Computed values

cassiterite (tin dioxide), nickel substitutional on tin (Ni(Sn)), charge -1, spin 3/2, about D2h symmetry, nucleus: O with 1 Ni at 2.03 Å and 2 Sn at 2.03 to 2.04 Å, 2.03 Å from the atom with the most spin, mean of 4 alike; r2SCAN on HSE06 geometries (remark: the ground state is unsure); nuclear quadrupole coupling constant of ¹⁷O: 6.01 MHz; spin-up minus spin-down electron count in the atom's Voronoi cell: 0.127 electrons
monoclinic zirconia, defect pair of a titanium substitutional on zirconium and a gallium substitutional on zirconium (Ti(Zr)–Ga(Zr)), charge 0, spin 1/2, about C1 symmetry, nucleus: O with 1 Ti at 2.08 Å and 3 Zr at 2.19 to 2.38 Å, 2.47 Å from the atom with the most spin; r2SCAN on HSE06 geometries (remark: a lower, rearranged state exists; the sign means little, as η is near 1); nuclear quadrupole coupling constant of ¹⁷O: -1.81 MHz
ordered Hf0.5Zr0.5O2 (Pc), defect pair of a tungsten substitutional on hafnium and a nitrogen substitutional on oxygen (W(Hf)–N(O)), polar orthorhombic phase, Hf and Zr in alternate (001) planes, charge 0, spin 1/2, on the O site with 2 Hf and 1 Zr at a mean 2.11 Å, about C1 symmetry, nucleus: O with 1 Hf at 2.02 Å and 2 Zr at 2.03 to 2.14 Å, 2.77 Å from the atom with the most spin; HSE06 hybrid DFT (remark: the sign means little, as η is near 1); nuclear quadrupole coupling constant of ¹⁷O: -0.73 MHz; ηQ: 0.95
hafnon (hafnium silicate), defect pair of a hafnium vacancy and a phosphorus substitutional on silicon (V(Hf)–P(Si)), charge 0, spin 1/2, about C1 symmetry, nucleus: O with 1 Si at 1.63 Å and 2 Hf at 2.10 to 2.33 Å, 2.76 Å from the atom with the most spin; HSE06 hybrid DFT (remark: this charge is never the stable one; the sign means little, as η is near 1); nuclear quadrupole coupling constant of ¹⁷O: 2.90 MHz; ηQ: 0.91
ferroelectric orthorhombic hafnium oxide, tantalum substitutional on hafnium (Ta(Hf)), charge 0, spin 1/2, about C1 symmetry, nucleus: O with 2 Hf at 2.04 to 2.15 Å and 1 Ta at 2.10 Å, 2.1 Å from the atom with the most spin; r2SCAN on HSE06 geometries (remark: the electron may be partly the host's own); nuclear quadrupole coupling constant of ¹⁷O: 2.13 MHz; spin-up minus spin-down electron count in the atom's Voronoi cell: 0.024 electrons
wurtzite zinc oxide, iridium substitutional on zinc (Ir(Zn)), charge +2, spin 1/2, about Cs symmetry, nucleus: O with 1 Ir at 1.94 Å and 3 Zn at 2.01 to 2.10 Å, 1.94 Å from the atom with the most spin, mean of 2 alike; r2SCAN on HSE06 geometries (remark: sensitive to the k-mesh); nuclear quadrupole coupling constant of ¹⁷O: -6.25 MHz; spin-up minus spin-down electron count in the atom's Voronoi cell: 0.114 electrons
β-gallium oxide (C2/m), carbon in an interstitial position (C(i)), charge +1, spin 1/2, about C1 symmetry, nucleus: O with 1 C at 1.34 Å and 2 Ga at 1.93 to 2.05 Å, 1.34 Å from the atom with the most spin; HSE06 hybrid DFT (remark: this charge is never the stable one; the sign means little, as η is near 1); nuclear quadrupole coupling constant of ¹⁷O: 7.33 MHz; ηQ: 0.94
corundum (alumina), defect pair of a fluorine substitutional on oxygen and a carbon substitutional on aluminum (F(O)–C(Al)), charge +3, spin 1/2, about C1 symmetry, nucleus: O with 3 Al at 1.80 to 1.85 Å, 2.65 Å from the atom with the most spin; r2SCAN on HSE06 geometries; nuclear quadrupole coupling constant of ¹⁷O: 3.59 MHz; spin-up minus spin-down electron count in the atom's Voronoi cell: 0.045 electrons
low quartz (silica), defect pair of a tin substitutional on silicon and a sulfur substitutional on oxygen (Sn(Si)–S(O)), charge -1, spin 1/2, about C1 symmetry, nucleus: O with 2 Si at 1.60 to 1.62 Å, 4.34 Å from the atom with the most spin; r2SCAN on HSE06 geometries; nuclear quadrupole coupling constant of ¹⁷O: -4.32 MHz; spin-up minus spin-down electron count in the atom's Voronoi cell: 0.009 electrons
alpha-quartz germanium dioxide (P3121), magnesium substitutional on germanium (Mg(Ge)), charge -1, spin 1/2, about C2 symmetry, nucleus: O with 1 Ge at 1.74 Å and 1 Mg at 1.96 Å, with the most spin, mean of 2 alike; r2SCAN on HSE06 geometries; nuclear quadrupole coupling constant of ¹⁷O: 7.77 MHz; spin-up minus spin-down electron count in the atom's Voronoi cell: 0.464 electrons
cubic Y2O3 (Ia-3), Al on Y's site, charge -1, spin 1/2, on the Y site with 6 O at a mean 2.28 Å, about C1 symmetry, nucleus: O with 4 Y at 2.21 to 2.37 Å, 2.37 Å from the atom with the most spin; r2SCAN on HSE06 geometries; nuclear quadrupole coupling constant of ¹⁷O: -0.90 MHz; spin-up minus spin-down electron count in the atom's Voronoi cell: 0.054 electrons
cubic magnesium oxide (MgO) (Fm-3m), defect pair of a magnesium vacancy and a scandium substitutional on magnesium (V(Mg)–Sc(Mg)), charge +2, spin 3/2, about C2v symmetry, nucleus: O with 6 Mg at 2.09 to 2.13 Å, 5.12 Å from the atom with the most spin, mean of 2 alike; r2SCAN on HSE06 geometries; nuclear quadrupole coupling constant of ¹⁷O: -0.93 MHz; spin-up minus spin-down electron count in the atom's Voronoi cell: 0.043 electrons
monoclinic IGZO (InGaZnO4) (P2/m), defect pair of an oxygen vacancy and a zinc antisite on the gallium site (V(O)–Zn(Ga)), Ga and Zn ordered in rows, charge 0, spin 1/2, on the O site with 2 Ga and 2 Zn at a mean 1.99 Å, about Cs symmetry, nucleus: O with 2 Ga at 1.87 to 1.95 Å and 2 Zn at 2.05 to 2.21 Å, 2.21 Å from the atom with the most spin, mean of 2 alike; r2SCAN on HSE06 geometries (remark: this charge is never the stable one; the sign means little, as η is near 1); nuclear quadrupole coupling constant of ¹⁷O: 3.16 MHz
tetragonal SrTiO3 (I4/mcm), Pd on Ti's site, charge -1, spin 1/2, about C1 symmetry, nucleus: O with 1 Ti at 1.88 Å, 1 Pd at 2.01 Å and 4 Sr at 2.67 to 2.86 Å, 2.01 Å from the atom with the most spin; r2SCAN on HSE06 geometries (remark: some of the distortion may be the host's own); nuclear quadrupole coupling constant of ¹⁷O: -4.93 MHz; spin-up minus spin-down electron count in the atom's Voronoi cell: 0.017 electrons
wurtzite AlN (P63mc), O on N's site next to O on N's site, charge -1, spin 1/2, about C1 symmetry, nucleus: O with 3 Al at 1.79 to 1.85 Å, part of the defect, 3.8 Å from the atom with the most spin; DD-PBE0 on HSE06 geometries (remark: this charge is never the stable one); nuclear quadrupole coupling constant of ¹⁷O: 3.01 MHz; spin-up minus spin-down electron count in the atom's Voronoi cell: 0.002 electrons
hexagonal La2O3 (P-3m1), Ge on La's site next to Si on La's site, charge -1, spin 1/2, about C1 symmetry, nucleus: O with 1 Ge at 1.95 Å and 3 La at 2.40 to 2.43 Å, 1.95 Å from the atom with the most spin; r2SCAN on HSE06 geometries (remark: this charge is never the stable one); nuclear quadrupole coupling constant of ¹⁷O: -3.08 MHz; spin-up minus spin-down electron count in the atom's Voronoi cell: 0.061 electrons